| formula | case | functional | remark | result |
|---|---|---|---|---|
| polar Pca2₁ ZrO2 containing B on 6.25% of cation sites together with compensating O-site vacancies on 1.56% of O sites | zero stress, single Zr30B2O63 SQS, homogeneous polarization switching via the tetragonal phase | HSE06 on r2SCAN+rVV10 geometries | the band's highest image may be no saddle; the tetragonal structure is distorted | theoretical band gap (at the transition state) 5.6 eV |
| Ru(0001)-p(2×2)-O (θ = 1/4, hcp sites) | surface Ru atom (bonded to O and 9 Ru, and to 2 C of the adsorbate; 1.0 Å below the adsorbate-free surface's top heavy atom) beside intact adsorbed 3-hexyne, surface coverage 0.99 nm⁻² | r2SCAN+rVV10 | - | bond length Ru-O 2.04 Å; shortest bond length Ru-Ru 2.60 Å; longest bond length Ru-Ru 2.84 Å; shortest bond length Ru-C (to the adsorbate) 2.20 Å; longest bond length Ru-C (to the adsorbate) 2.21 Å |